First-principles data

PBE0-D4//rev-vdW-DF2 predicts that solid Os(C17H29)(CO)2H (C17H29 has SMILES CC(C)c1c[c-](C(C)C)c(C(C)C)c1C(C)C) (molecular crystal, space group C2/c, 4 formula units per primitive cell, hypothetical packing copied from the Ru analogue, an ordered model of a disordered crystal) (remark: the same calculation in rev-vdW-DF2 missed its lab check on differences between like compounds; melting and decomposition are ignored; this method overstates metal-organics' vapor pressures, on average over tenfold) has a log10 of the vapor pressure in Pa (25 °C) of 0.2, a log10 of the vapor pressure in Pa (75 °C) of 2.7, a log10 of the vapor pressure in Pa (125 °C) of 4.5, a log10 of the vapor pressure in Pa (175 °C) of 5.9 and a sublimation temperature at a vapor pressure of 1 Torr of 336 K.
r2SCAN-D4//rev-vdW-DF2 gives solid Ti(C18H15As)2Cl4 (C18H15As has SMILES c1ccc([As](c2ccccc2)c2ccccc2)cc1) (molecular crystal, space group P-1, 1 formula unit per primitive cell, an ordered model of a disordered crystal) (remark: the same calculation in rev-vdW-DF2 missed its lab check on differences between like compounds; melting and decomposition are ignored; this method overstates metal-organics' vapor pressures, on average over tenfold; a very soft mode may overstate the entropy and pressure) a log10 of the vapor pressure in Pa (25 °C) of -17.0, a log10 of the vapor pressure in Pa (300 °C) of 2.2, a log10 of the vapor pressure in Pa (350 °C) of 3.8, a log10 of the vapor pressure in Pa (400 °C) of 5.2 and a sublimation temperature at a vapor pressure of 1 Torr of 571 K.
r2SCAN-D4//rev-vdW-DF2 gives solid Os(C14H15)(C5Me5) (C14H15 has SMILES Cc1c2c(c(C)[c-]3cccc13)CCC2) (molecular crystal, space group P-1, 2 formula units per primitive cell, hypothetical packing copied from the Ru analogue) (remark: the same calculation in rev-vdW-DF2 missed its lab check on differences between like compounds; melting and decomposition are ignored; this method overstates metal-organics' vapor pressures, on average over tenfold) a log10 of the vapor pressure in Pa (25 °C) of -3.0, a log10 of the vapor pressure in Pa (125 °C) of 2.1, a log10 of the vapor pressure in Pa (175 °C) of 3.8, a log10 of the vapor pressure in Pa (225 °C) of 5.2 and a sublimation temperature at a vapor pressure of 1 Torr of 398 K.
r2SCAN+rVV10//rev-vdW-DF2 predicts that solid Fe(C14H15)(C5Me5) (C14H15 has SMILES Cc1c2c(c(C)[c-]3cccc13)CCC2) (molecular crystal, space group P-1, 2 formula units per primitive cell) (remark: the same calculation in rev-vdW-DF2 missed its lab check on differences between like compounds; melting and decomposition are ignored) has a log10 of the vapor pressure in Pa (25 °C) of -6.6, a log10 of the vapor pressure in Pa (125 °C) of -0.6, a log10 of the vapor pressure in Pa (175 °C) of 1.4, a log10 of the vapor pressure in Pa (225 °C) of 3.0 and a sublimation temperature at a vapor pressure of 1 Torr of 470 K.
r2SCAN+rVV10//rev-vdW-DF2 gives solid B3S3Br3 (SMILES BrB1SB(Br)SB(Br)S1) (molecular crystal, space group P21/c, 4 formula units per primitive cell) (remark: the same calculation in rev-vdW-DF2 missed its lab check on differences between like compounds; melting and decomposition are ignored) a log10 of the vapor pressure in Pa (25 °C) of 0.1, a log10 of the vapor pressure in Pa (50 °C) of 1.2, a log10 of the vapor pressure in Pa (100 °C) of 3.0, a log10 of the vapor pressure in Pa (150 °C) of 4.4 and a sublimation temperature at a vapor pressure of 1 Torr of 347 K.
rev-vdW-DF2 predicts that Bi(O2CCF3)3 in the solid state (molecules joined by long bonds, space group P21/c, 4 formula units per primitive cell) (remark: this method missed its lab check on differences between like compounds; melting and decomposition are ignored; this method overstates metal-organics' vapor pressures, on average over tenfold; a very soft mode may overstate the entropy and pressure; this functional's sublimation energies depend on the pseudopotentials) has a log10 of the vapor pressure in Pa (25 °C) of -7.9, a log10 of the vapor pressure in Pa (175 °C) of 0.8, a log10 of the vapor pressure in Pa (225 °C) of 2.5, a log10 of the vapor pressure in Pa (275 °C) of 3.9 and a sublimation temperature at a vapor pressure of 1 Torr of 486 K.